Computed values

hydroxylated (1̄11) surface of monoclinic HfO₂ with 2.3 terminal and 2.3 bridging OH groups per nm², Cl atom (bonded to Hf; one of 2 alike) of intact adsorbed HfCl4, coverage 0.76 per nm² by r2SCAN+rVV10 (remark: partly dissociated, with a bond stretched by over 18%; at best metastable, as a reacted form is lower; a bond of the surface opens) -> Cl-Hf bond distance 2.37 Å, height along the surface normal, measured from the adsorbate-free slab's topmost heavy atom 2.0 Å
dried a-SiO₂ with strained, exposed Si and 1.4 × 10¹⁴ free OH groups per cm², band of the Si-O stretch of OH bonded to Si (mixed with the motion of the slab's own bonds; one mode per cell) at the reacting site before the step O-H* + HfCl4 → O-HfCl3* + HCl, 1.5 nm² cell by rev-vdW-DF2 (remark: such values missed their lab check in r2SCAN+rVV10; one small patch, and a learned potential made the glass) -> harmonic vibrational wavenumber ν̃ 926 1/cm